Calculated properties

Within r²SCAN, BaCaZn in P4/nmm is found to have a N(E$_F$) of 0.89 per eV per atom.
NiFeTi3Mo17S39 in P1 was studied in r²SCAN, where its N(E$_F$) equals 0.14 per eV per atom.
Lu$_5$Cu$_4$Zr$_{10}$N$_{20}$ in C2/m was studied in r²SCAN, where its N(E$_F$) equals 0.291 per eV per atom.
Pt$_6$SnBi in Cmcm was studied in r²SCAN, where its N(E$_F$) equals 0.551 per eV per atom.
Within r²SCAN, Cu$_{24}$AsSe$_9$S$_2$ in P1 is found to have a N(E$_F$) of 0.16 per eV per atom.
ω-Zr in P6/mmm was studied in r²SCAN, where its N(E$_F$) equals 0.855 per eV per atom.
Ti$_2$CuHg in P4mm was studied in r²SCAN, where its N(E$_F$) equals 0.57 per eV per atom.
Within r2SCAN+D4, Y$_2$Cu$_2$O$_2$(OH)SeS in R-3m is found to have a N(E$_F$) of 0.24 per eV per atom.
Within r²SCAN, ordered W$_{0.25}$Mo$_{0.75}$N in Cmc2$_1$ is found to have a N(E$_F$) of 0.31 per eV per atom.
Sr$_4$La$_{12}$Ni$_{16}$Sn$_{29}$Sb$_3$ in Cmm2 was studied in r²SCAN, where its N(E$_F$) equals 0.43 per eV per atom.
Pd2PtCu4 in R-3m was studied in r²SCAN, where its N(E$_F$) equals 0.448 per eV per atom.
Within r²SCAN, Ir6ZnAl5 in Cmmm is found to have a N(E$_F$) of 0.10 per eV per atom.